Computed values

At the r2SCAN+rVV10 level, a vacancy of O at the 180° domain wall on (100) in polar orthorhombic (Pca21) Hf0.5Zr0.5O2 (with the tetragonal pattern kept and the polar layers in register, cations ordered in planes that alternate along c, charge +2, defect at (0.25, 0.25, 0.25) of the non-polar parent's cell, 4-fold O site, one defect per 51 Å² of wall) (remark: not checked against measurements; the periodic cell distorts the wall's potential step; the wall slides freely from some places; the fixed cell favours places midway through a step; uncorrected for its images' field, which can attract the wall) shows a defect binding energy at the domain wall, where positive values favor binding of 0.549 eV.